crystal	functional	remark	valence offset (film less substrate) [eV]	conduction offset (film less substrate) [eV]
R$\bar{3}$m Ca$_2$PI (10$\bar{1}$4)/Fd$\bar{3}$m silicon (100) stack	r²SCAN+rVV10 with HSE06 band edges	-	-0.723	0.486
Pnma phosphorus pentoxide (100)/Pca2$_1$ hafnium oxide (110) stack	r²SCAN+rVV10 with HSE06 band edges	-	-4.74	-3.17
Fm$\bar{3}$m ceria (111)/R3m indium monoselenide (0001) stack	r²SCAN+rVV10 with HSE06 band edges	-	-0.871	1.48
Pna21 ZnGeN2(010) on Pnna BiNbO4(010)	r²SCAN+rVV10 with HSE06 band edges	-	1.38	0.505
I$\bar{4}$2d magnesium silicon arsenide (101)/Fm$\bar{3}$m lead selenide (100) stack	r²SCAN+rVV10 with HSE06 band edges	-	-0.0957	1.35
Ama2 Sr$_2$SnS$_4$ (100)/Cmcm sodium tetrafluoroaluminate (010) stack	r²SCAN+rVV10 with HSE06 band edges	-	4.30	-1.41
C2/c Ba$_2$ZnO$_3$ (001)/Pm$\bar{3}$m barium stannate (100) stack	r²SCAN+rVV10 with HSE06 band edges	-	0.556	2.44
P6$_3$mc zinc sulfide (10$\bar{1}$0) [4H polytype]/F$\bar{4}$3m boron nitride (110) stack	r²SCAN+rVV10 with HSE06 band edges	-	1.20	-1.15
P4/nmm thulium oxyiodide (001)/I$\bar{4}$2d copper aluminum ditelluride (001) stack	r²SCAN+rVV10 with HSE06 band edges	4f levels left out	-0.543	1.36
P3$_1$21 tellurium (10$\bar{1}$0)/P$\bar{4}$2$_1$m barium triselenide (100) stack	r²SCAN+rVV10 with HSE06 band edges	-	1.11	-0.331
Cmc2$_1$ Bi$_2$GeO$_5$ (100)/Fd$\bar{3}$m silicon (100) stack	r²SCAN+rVV10 with HSE06 band edges	-	-1.77	0.647
Fm-3m AgBr(100) on P42/mnm TiO2(100)	r²SCAN+rVV10 with HSE06 band edges	-	2.32	0.888